Calculated properties

- barium tin titanium oxide Ba2SnTiO6 (space group No. 123), ε_biax = +3% in the (001) plane: GGA-PBE ε_⊥ (normal to the (001) plane) -1.901 %
- fresnoite (TiBa2Si2O8), ε_biax = +1.5% in the (001) plane: r²SCAN ε_⊥ (normal to the (001) plane) -1.524 %
- Ag-Ni-Sn compound Ag2NiSn (space group No. 129), ε_biax = -1.5% in the (001) plane: GGA-PBEsol ε_⊥ (normal to the (001) plane) 2.546 %
- Ni-Cu-Zn compound NiCu4Zn5 (space group No. 123), ε_biax = -1.6% in the (001) plane: GGA-PBE ε_⊥ (normal to the (001) plane) 3.105 %
- cadmium zinc telluride CdZn4Te5 (space group No. 119), ε_biax = +1.5% in the (001) plane: GGA-PBE ε_⊥ (normal to the (001) plane) -1.684 %
- Cu2V6CO (space group No. 123), ε_biax = +1.5% in the (001) plane: GGA-PBE ε_⊥ (normal to the (001) plane) -1.126 %
- HfNbCN (space group P4/mmm), +0.5% biaxial strain in the (001) plane: GGA-PBEsol ε_⊥ (normal to the (001) plane) -0.213 %
- Al3As2Sb (space group I-4m2), -1% biaxial strain in the (001) plane: GGA-PBE ε_⊥ (normal to the (001) plane) 0.941 %
- SnSi2Ge3 (space group No. 119), ε_biax = +2% in the (001) plane: GGA-PBEsol ε_⊥ (normal to the (001) plane) -1.663 %
- tetragonal HfO2, ε_biax = +0.8% in the (001) plane: GGA-PBEsol ε_⊥ (normal to the (001) plane) -0.318 %
- rubidium copper aluminum nitride RbCuAlN2 (space group No. 115), ε_biax = +0.5% in the (001) plane: GGA-PBE (remark: doubtful) ε_⊥ (normal to the (001) plane) -0.297 %
- cobalt nickel silicide Co4NiSi10 (space group No. 87), ε_biax = -2.25% in the (001) plane: GGA-PBEsol ε_⊥ (normal to the (001) plane) 2.909 %
- tetragonal ZrSrO3 (space group No. 140), ε_biax = +1.2% in the (001) plane: GGA-PBEsol ε_⊥ (normal to the (001) plane) -0.600 %
- copper oxide CuO (space group No. 131), ε_biax = -2.4% in the (001) plane: GGA-PBEsol ε_⊥ (normal to the (001) plane) 1.928 %
- K-Au compound K2Au3 (space group No. 71), ε_biax = +3.6% in the (001) plane: r²SCAN ε_⊥ (normal to the (001) plane) -2.533 %
- lead ruthenium niobium oxide Pb2RuNbO6 (space group No. 123), ε_biax = -1% in the (001) plane: GGA-PBE ε_⊥ (normal to the (001) plane) 0.638 %
- barium strontium titanium oxide BaSrTi2O6 (space group No. 123), ε_biax = +0.75% in the (001) plane: DFT-LDA ε_⊥ (normal to the (001) plane) -0.464 %
- strontium tin oxide SrSnO3 (space group No. 127), ε_biax = -0.75% in the (001) plane: GGA-PBE ε_⊥ (normal to the (001) plane) 0.535 %
- copper sulfide CuS (space group No. 131), ε_biax = +2% in the (001) plane: GGA-PBEsol (remark: doubtful) ε_⊥ (normal to the (001) plane) -1.450 %
- CuAu-ordered Ga2PAs, ε_biax = -2% in the (001) plane: GGA-PBEsol ε_⊥ (normal to the (001) plane) 1.763 %
- rutile SnO2 (space group P42/mnm), -1.6% biaxial strain in the (001) plane: GGA-PBEsol ε_⊥ (normal to the (001) plane) 1.215 %
- barium titanium tantalum oxide Ba2TiTaO6 (space group No. 123), ε_biax = -0.75% in the (001) plane: GGA-PBE ε_⊥ (normal to the (001) plane) 0.514 %
- erbium niobium oxide ErNbO4 (space group No. 119), ε_biax = -2% in the (001) plane: GGA-PBEsol ε_⊥ (normal to the (001) plane) 2.794 %
- Ru4Cu3Al3 (space group C2/m), +3% biaxial strain in the (001) plane: r²SCAN ε_⊥ (normal to the (001) plane) -3.705 %
- rutile TiO2 (space group P42/mnm), -3% biaxial strain in the (001) plane: GGA-PBE ε_⊥ (normal to the (001) plane) 2.175 %
- α-SnO, ε_biax = -1% in the (001) plane: r²SCAN+D3(BJ) ε_⊥ (normal to the (001) plane) 0.642 %
- Mn-Co-Ni compound MnCoNi6 (space group No. 123), ε_biax = +0.8% in the (001) plane: GGA-PBEsol ε_⊥ (normal to the (001) plane) -0.905 %
- Cu4O2SeS (space group P2), -0.75% biaxial strain in the (001) plane: GGA-PBEsol (remark: doubtful) ε_⊥ (normal to the (001) plane) 0.558 %
- matlockite PbFCl, ε_biax = -3% in the (001) plane: GGA-PBE ε_⊥ (normal to the (001) plane) 5.076 %
- CrN (space group I4/mmm), -2.4% biaxial strain in the (001) plane: DFT-LDA ε_⊥ (normal to the (001) plane) 0.834 %
- ZnSe (space group P4/nmm), +1.5% biaxial strain in the (001) plane: PBE+D3(BJ) ε_⊥ (normal to the (001) plane) -2.429 %
- WSiC2 (space group No. 122), ε_biax = +2% in the (001) plane: GGA-PBEsol ε_⊥ (normal to the (001) plane) -2.593 %